Hf3TiSb2As2 (space group P3m1) was studied in r²SCAN, where its occupation n_5p per Sb atom equals 3.7, its band center ε_5p − EF of occupied Sb states equals -3.27 eV, its occupation n_4s per As atom equals 1.5, its band center ε_4s − EF of occupied As states equals -12.31 eV, its occupation n_4p per As atom equals 3.8 and its band center ε_4p − EF of occupied As states equals -4.34 eV.
CaPt2Sn4 (space group Pnma) was studied in r²SCAN, where its V/N equals 22.3 Å^3/atom.
Within r²SCAN shifted to the HSE06 gap, LiCu(SO4)F (space group C2/c) is found to have a photon energy at which the direct absorption coefficient reaches 1 μm⁻¹ of 4.39 eV, a calculated offset of the absorption onset above the band gap of 0.03 eV, a photon energy at which the direct absorption coefficient reaches 10 μm⁻¹ of 4.83 eV, a direct absorption coefficient at 589 nm of 0.00 per μm and a theoretical maximum power conversion efficiency of a 0.5 μm thick solar cell from direct absorption of 0.0 %.
Within r²SCAN, LiY3Tl4 (space group R-3m) is found to have an electric field gradient Vzz at Li of 0.05 ×10²¹ V/m², a quadrupole asymmetry parameter for lithium of 0.00, a size of the Li NMR quadrupolar coupling CQ of 0.051 MHz and a highest zero-field quadrupole resonance frequency of the Li nuclei of 0.025 MHz.